Calculated properties

| Formula | Symmetry | Case | Functional | Result |
|---|---|---|---|---|
| indium gold antimonide InAu2Sb | No. 166 | under uniaxial strain of +0.8% in the [1-100] direction | GGA-PBEsol | volume per atom 22 Å³ per atom |
| MoAl2Cu | P4/mmm | - | PET-OMat-S (machine-learned potential) | lowest optical phonon frequency at Γ (imaginary shown as negative) 103.2 1/cm |
| Ba5Se4Te | Immm | - | GGA-PBEsol | harmonic mean of the directional hole effective masses 0.476 m0; polycrystalline shear modulus in the Voigt-Reuss-Hill approximation 21.56 GPa; Young's modulus E in the Hill approximation 54.41 GPa; ν_VRH 0.262; longitudinal sound speed in the polycrystalline material 3.603 km s⁻¹ |
| NaBTiO4 | No. 82 | - | r²SCAN | volume per atom 13 Å³ per atom |